First-principles data

r2SCAN-D4//rev-vdW-DF2 gives solid Hf(C8H13O3)4 (C8H13O3 has SMILES CC([O-])=CC(=O)OC(C)(C)C) (hypothetical molecular crystal, I41/a, primitive cell containing 2 f.u., structure prototype: the Zr analog) (remark: the same calculation in rev-vdW-DF2 missed its lab check on differences between like compounds; melting and decomposition are ignored; this method overstates metal-organics' vapor pressures, on average over tenfold; a very soft mode may overstate the entropy and pressure) a log10 of the vapor pressure in Pa at 25 °C of -8.0, a log10 of the vapor pressure in Pa at 200 °C of 2.9, a log10 of the vapor pressure in Pa at 250 °C of 4.7, a log10 of the vapor pressure in Pa at 300 °C of 6.2 and a T_sub at a vapor pressure of 1 Torr of 453 K.
PBE0-D4//rev-vdW-DF2 gives Ru(C₅H₅)(CO)₂Cl(s) (molecular solid, P21/c, 4 f.u. per primitive cell) (remark: the same calculation in rev-vdW-DF2 missed its lab check on differences between like compounds; melting and decomposition are ignored; this method overstates metal-organics' vapor pressures, on average over tenfold) a log10 of the vapor pressure in Pa at 25 °C of -0.5, a log10 of the vapor pressure in Pa at 50 °C of 0.8, a log10 of the vapor pressure in Pa at 100 °C of 2.7, a log10 of the vapor pressure in Pa at 150 °C of 4.2 and a T_sub at a vapor pressure of 1 Torr of 356 K.
rev-vdW-DF2 gives solid W2Br8S2 (molecular crystal, space group P21/c, 2 formula units per primitive cell) (remark: this method missed its lab check on differences between like compounds; melting and decomposition are ignored; the crystal's vibrations may need more k-points; this functional's sublimation energies depend on the pseudopotentials) a log10 of the vapor pressure in Pa at 25 °C of -2.6, a log10 of the vapor pressure in Pa at 75 °C of -0.1, a log10 of the vapor pressure in Pa at 125 °C of 1.8, a log10 of the vapor pressure in Pa at 175 °C of 3.2 and a T_sub at a vapor pressure of 1 Torr of 409 K.
r2SCAN-D4//rev-vdW-DF2 gives solid Ga(C7H13N2)(Me)2 (C7H13N2 has SMILES CN=C(C)C=C(C)[N-]C) (molecular crystal, space group Pmmn, 2 formula units per primitive cell, hypothetical packing copied from the Al analogue) (remark: the same calculation in rev-vdW-DF2 missed its lab check on differences between like compounds; melting and decomposition are ignored; this method overstates metal-organics' vapor pressures, on average over tenfold) a log10 of the vapor pressure in Pa at 25 °C of -0.1, a log10 of the vapor pressure in Pa at 75 °C of 2.2, a log10 of the vapor pressure in Pa at 125 °C of 4.0 and a T_sub at a vapor pressure of 1 Torr of 345 K.
PBE0-D4//rev-vdW-DF2 predicts that solid Rh(cod)(C5H5) (hypothetical molecular crystal, P21/c, primitive cell containing 4 f.u., structure prototype: the Co analog) (remark: the same calculation in rev-vdW-DF2 missed its lab check on differences between like compounds; melting and decomposition are ignored; this method overstates metal-organics' vapor pressures, on average over tenfold; a very soft mode may overstate the entropy and pressure) has a log10 of the vapor pressure in Pa at 25 °C of 0.3, a log10 of the vapor pressure in Pa at 50 °C of 1.5, a log10 of the vapor pressure in Pa at 100 °C of 3.4, a log10 of the vapor pressure in Pa at 150 °C of 4.9 and a T_sub at a vapor pressure of 1 Torr of 338 K.
rev-vdW-DF2 predicts that solid V(NMe2)4 (molecular solid, P1̄, 4 f.u. per primitive cell) (remark: this method missed its lab check on differences between like compounds; melting and decomposition are ignored; this method overstates metal-organics' vapor pressures, on average over tenfold; this functional's sublimation energies depend on the pseudopotentials) has a log10 of the vapor pressure in Pa at 0 °C of 0.1, a log10 of the vapor pressure in Pa at 25 °C of 1.5, a log10 of the vapor pressure in Pa at 50 °C of 2.6, a log10 of the vapor pressure in Pa at 100 °C of 4.4 and a T_sub at a vapor pressure of 1 Torr of 312 K.
r2SCAN+rVV10//rev-vdW-DF2 predicts that solid C3H6Cl6Ge3 (SMILES [Cl][Ge]1([Cl])[CH2][Ge]([Cl])([Cl])[CH2][Ge]([Cl])([Cl])[CH2]1) (molecular crystal, space group P-1, 2 formula units per primitive cell, hypothetical packing copied from the Si analogue) (remark: the same calculation in rev-vdW-DF2 missed its lab check on differences between like compounds; melting and decomposition are ignored) has a log10 of the vapor pressure in Pa at 25 °C of -3.3, a log10 of the vapor pressure in Pa at 75 °C of -0.5, a log10 of the vapor pressure in Pa at 125 °C of 1.6, a log10 of the vapor pressure in Pa at 175 °C of 3.2 and a T_sub at a vapor pressure of 1 Torr of 413 K.
r2SCAN+rVV10//rev-vdW-DF2 gives solid Co(C14H24N2)(C5H5) (C14H24N2 has SMILES C(C=NC1CCCCC1)=NC1CCCCC1) (molecular solid, P1̄, 2 f.u. per primitive cell) (remark: the same calculation in rev-vdW-DF2 missed its lab check on differences between like compounds; melting and decomposition are ignored) a log10 of the vapor pressure in Pa at 25 °C of -6.8, a log10 of the vapor pressure in Pa at 150 °C of 0.3, a log10 of the vapor pressure in Pa at 200 °C of 2.0, a log10 of the vapor pressure in Pa at 250 °C of 3.4 and a T_sub at a vapor pressure of 1 Torr of 476 K.
r2SCAN+rVV10//rev-vdW-DF2 predicts that Mn(CO)₅H(s) (molecular solid, C2/c, 4 f.u. per primitive cell) (remark: the same calculation in rev-vdW-DF2 missed its lab check on differences between like compounds; melting and decomposition are ignored) has a log10 of the vapor pressure in Pa at -100 °C of -4.1, a log10 of the vapor pressure in Pa at -50 °C of 0.2, a log10 of the vapor pressure in Pa at 0 °C of 2.9, a log10 of the vapor pressure in Pa at 25 °C of 3.9 and a T_sub at a vapor pressure of 1 Torr of 257 K.
PBE0-D4//rev-vdW-DF2 predicts that solid Sc(C5H5)3 (molecular crystal, space group P212121, 4 formula units per primitive cell, hypothetical packing copied from the Yb analogue) (remark: the same calculation in rev-vdW-DF2 missed its lab check on differences between like compounds; melting and decomposition are ignored; this method overstates metal-organics' vapor pressures, on average over tenfold) has a log10 of the vapor pressure in Pa at 25 °C of -1.6, a log10 of the vapor pressure in Pa at 125 °C of 2.7, a log10 of the vapor pressure in Pa at 175 °C of 4.1, a log10 of the vapor pressure in Pa at 225 °C of 5.2 and a T_sub at a vapor pressure of 1 Torr of 382 K.
rev-vdW-DF2 gives WSF₄(s) (chain structure, space group Pca21, 8 formula units per primitive cell) (remark: this method missed its lab check on differences between like compounds; melting and decomposition are ignored; this functional's sublimation energies depend on the pseudopotentials) a log10 of the vapor pressure in Pa at -50 °C of -0.5, a log10 of the vapor pressure in Pa at 0 °C of 2.2, a log10 of the vapor pressure in Pa at 25 °C of 3.2, a log10 of the vapor pressure in Pa at 50 °C of 4.1 and a T_sub at a vapor pressure of 1 Torr of 271 K.
PBE0-D4//rev-vdW-DF2 gives solid Fe(C4H6)(CO)3 (C4H6 has SMILES C=CC=C) (molecular crystal, space group P212121) (remark: the same calculation in rev-vdW-DF2 missed its lab check on differences between like compounds; melting and decomposition are ignored; this method overstates metal-organics' vapor pressures, on average over tenfold) a log10 of the vapor pressure in Pa at -50 °C of 1.2, a log10 of the vapor pressure in Pa at 0 °C of 3.7, a log10 of the vapor pressure in Pa at 25 °C of 4.7, a log10 of the vapor pressure in Pa at 50 °C of 5.5 and a T_sub at a vapor pressure of 1 Torr of 239 K.